RPBE//rev-vdW-DF2 gives an adlayer of atomic O on Ru(0001) (1.02 nm² cell) an average formation energy per adsorbate at a coverage of 1.0 nm⁻², relative to gas-phase O2 of -2.54 eV, an average formation energy per adsorbate at a coverage of 3.9 nm⁻², relative to gas-phase O2 of -2.52 eV, an average formation energy per adsorbate at a coverage of 5.9 nm⁻², relative to gas-phase O2 of -2.35 eV, an average formation energy per adsorbate at a coverage of 7.9 nm⁻², relative to gas-phase O2 of -2.23 eV, an average formation energy per adsorbate at a coverage of 9.8 nm⁻², relative to gas-phase O2 of -2.11 eV and an average formation energy per adsorbate at a coverage of 11.8 nm⁻², relative to gas-phase O2 of -1.99 eV.
r2SCAN+rVV10//rev-vdW-DF2 predicts that CH overlayer on Mo(321) (surface cell area 1.11 nm²) (remark: the surface itself rearranges) has an adsorbate formation energy averaged over the layer, 9.0 nm⁻², with chemical potentials set by CH4(g) and H2(g) of 0.51 eV, an adsorbate formation energy averaged over the layer, 10.8 nm⁻², with chemical potentials set by CH4(g) and H2(g) of 0.52 eV and an adsorbate formation energy averaged over the layer, 12.6 nm⁻², with chemical potentials set by CH4(g) and H2(g) of 0.86 eV.
r2SCAN+rVV10//rev-vdW-DF2 gives an adlayer of SiH on Si-terminated C54-TiSi2(111) (1.36 nm² cell) (remark: not checked against measurements) an adsorbate formation energy averaged over the layer, 0.7 nm⁻², with chemical potentials set by SiH4(g) and H2(g) of -0.06 eV.
rev-vdW-DF2 predicts that an adlayer of atomic Si on Si-terminated hexagonal MoSi2(10-11) (1.07 nm² cell) (remark: not checked against measurements; lies above a mixture of thinner and denser layers in rev-vdW-DF2) has an adsorbate formation energy averaged over the layer, 13.1 nm⁻², with chemical potentials set by SiH4(g) and H2(g) of -0.13 eV.
RPBE//rev-vdW-DF2 predicts that an adlayer of NH2 on Si-terminated CoSi2(111) (1.12 nm² cell) (remark: not checked against measurements) has an adsorbate formation energy averaged over the layer, 0.9 nm⁻², with chemical potentials set by NH3(g) and H2(g) of -0.41 eV, an adsorbate formation energy averaged over the layer, 3.6 nm⁻², with chemical potentials set by NH3(g) and H2(g) of -0.28 eV, an adsorbate formation energy averaged over the layer, 5.4 nm⁻², with chemical potentials set by NH3(g) and H2(g) of -0.23 eV and an adsorbate formation energy averaged over the layer, 8.1 nm⁻², with chemical potentials set by NH3(g) and H2(g) of -0.20 eV.
r2SCAN+rVV10//rev-vdW-DF2 predicts that the P* adlayer on NiSi(010) (Ni/Si termination, b < a < c) (surface cell area 1.16 nm²) (remark: not checked against measurements; at best metastable in rev-vdW-DF2) has an adsorbate formation energy averaged over the layer, 15.6 nm⁻², with chemical potentials set by PH3(g) and H2(g) of -0.53 eV.
optB88-vdW//rev-vdW-DF2 predicts that the Ir(111) surface with an ethylcyclopentadienyl adlayer (surface cell area 1.61 nm²) (remark: not checked against measurements) has an adsorbate formation energy averaged over the layer, 0.6 nm⁻², with chemical potentials set by CH4(g) and H2(g) of 4.70 eV, an adsorbate formation energy averaged over the layer, 1.2 nm⁻², with chemical potentials set by CH4(g) and H2(g) of 4.80 eV, an adsorbate formation energy averaged over the layer, 1.9 nm⁻², with chemical potentials set by CH4(g) and H2(g) of 4.87 eV, an adsorbate formation energy averaged over the layer, 2.5 nm⁻², with chemical potentials set by CH4(g) and H2(g) of 4.94 eV and an adsorbate formation energy averaged over the layer, 3.1 nm⁻², with chemical potentials set by CH4(g) and H2(g) of 5.52 eV.